First-principles data

Sn₄AuCs₅ (space group I4̄, No. 82); DFT-r2SCAN; average volume per atom: 49 Å3/atom